DFT results

1. lead sesquioxide (01-18) (space group R-3, No. 148), terminated by Pb over a half layer of O, a half layer of O, Pb, a half layer of O, Pb, a half layer of O, Pb, 2 O and Pb: DFT (r2SCAN) E_surf 0.3 J m⁻²
2. Ca5GeSe6 (space group C2/m), (10-1) surface, ending in Ca5GeSe6 over Ca5GeSe6: r2SCAN+rVV10 E_surf 0.5 J m⁻²
3. C13H14Cl2N2Zn (10-1) (space group P21/m, No. 11), terminated by 2 H over 2 H (out of C3H4Cl), Cl, 2 C, C3H2Cl (out of C3H4Cl), ZnC2H2, C2H, H, 2 C and C2N2H4: r2SCAN+rVV10 E_surf 0.1 J m⁻²
4. Sb2F13 (001) (space group P-1, No. 2), terminated by F over F: r2SCAN+rVV10 (remark: The work function lies outside the usual range, so it may be wrong) E_surf 0.1 J m⁻²
5. BiKP2S7 (010) (space group P21/c, No. 14), terminated by S over KS: r2SCAN+rVV10 E_surf 0.3 J m⁻²
6. IrLaSiN (001) (space group P4/nmm, No. 129), terminated by N over La: DFT (r2SCAN) E_surf 1.2 J m⁻²
7. beta-lithium gallate (010), terminated by LiGaO2 over LiGaO2: DFT (r2SCAN) E_surf 1.4 J m⁻²
8. CsCl-type CdGd (111) (space group Pm-3m, No. 221), terminated by a half layer of Cd over Gd: DFT (r2SCAN) E_surf 1.1 J m⁻²
9. C10H15CaNO9P2 (space group P-1), (010) surface, ending in H over O, 3 H, H2O2, H, C2H and CaC4HO4: r2SCAN+rVV10 E_surf 0.3 J m⁻²
10. thortveitite-type Mn2P2O7 (space group C2/m), (11-1) surface, ending in half a plane of O over O and Mn: r2SCAN+U E_surf 0.9 J m⁻²
11. Ca2WO5 (calcium tungsten oxide) (space group C2, No. 5), (100)-oriented surface, terminated by O over Ca: DFT (r2SCAN) E_surf 1.0 J m⁻²
12. InGaVF6 (space group P312), (11-20) surface, ending in F over F, F and InGaV: r2SCAN+U E_surf 0.5 J m⁻²
13. SrV2O9P2 (001) (space group Pnma, No. 62), terminated by O over O and VO2P: r2SCAN+U E_surf 1.0 J m⁻²
14. Fe5Co6Al (space group Immm), (100) surface, ending in Fe5Co6Al over Fe5Co6Al: DFT (r2SCAN) E_surf 2.7 J m⁻²
15. Hf-Au compound HfAu2 (space group I4/mmm, No. 139), (101)-oriented surface, terminated by Au over Hf: DFT (r2SCAN) E_surf 1.8 J m⁻²
16. CFTSe (001) (space group I-42m, No. 121), terminated by a half layer of Cu over 2 Se: DFT (r2SCAN) E_surf 0.3 J m⁻²
17. ZnNi4O8 (zinc nickel oxide) (space group R-3m, No. 166), (0001)-oriented surface, terminated by a half layer of Zn over 4 O: DFT (r2SCAN) E_surf 0.9 J m⁻²
18. WBa4N4Cl2 (001) (space group P21/m, No. 11), terminated by Ba over Cl: r2SCAN+rVV10 E_surf 0.3 J m⁻²
19. tin monosulfide (001) (space group Cmcm, No. 63), terminated by a half layer of SnS over SnS: r2SCAN+rVV10 E_surf 0.3 J m⁻²
20. YCuSb2 (yttrium copper antimonide) (space group P4/nmm, No. 129), (101)-oriented surface, terminated by Sb over CuSb: DFT (r2SCAN) E_surf 0.8 J m⁻²
21. La3VO6 (lanthanum vanadium oxide) (space group Cmc21, No. 36), (110)-oriented surface, terminated by O over La, O and V: r2SCAN+U E_surf 0.8 J m⁻²
22. Ti2VO4 (titanium vanadium oxide) (space group Fdd2, No. 43), (010)-oriented surface, terminated by 2 O over Ti2V: r2SCAN+U E_surf 1.4 J m⁻²
23. V2CsOS2 (102) (space group P4/mmm, No. 123), terminated by a half layer of V over S: DFT (r2SCAN) E_surf 0.8 J m⁻²
24. LaNi2P2 (lanthanum nickel phosphide) (space group I4/mmm, No. 139), (001)-oriented surface, terminated by a half layer of La over P: DFT (r2SCAN) E_surf 1.2 J m⁻²